Simulation summary

[r²SCAN] a-In–Ga–Zn–O with cation ratio In:Ga:Zn = 4:1:1, H atom (neighbours Ga at 1.60 Å (which has 3 O), Zn at 1.84 Å (4 O); nearest O at 2.45 and 2.48 Å) at interstitial H (charge -1; as H on metal; nearest metals Ga at 1.6 Å, Zn at 1.8 Å, In at 2.5 Å, Zn at 2.7 Å and Ga at 3.1 Å) (remark: such values missed their lab check, which had only other elements; a learned potential made the glass; usually not the lowest form at this charge; includes a lasting rearrangement of the glass): nuclear quadrupole coupling constant C_Q of ²H = 0.079 MHz, EFG asymmetry parameter η = 0.23